| Compound | Space group | Functional | High-frequency relative permittivity | Refractive index | n_max − n_min | sub-bandgap reflectance | Electronic polarisability [Å³ per formula unit] |
|---|---|---|---|---|---|---|---|
| V₂Ti₂O₇ | C2/m | DFT-HSE06 | 4.61 | 2.15 | 0.091 | 0.133 | 17.4 |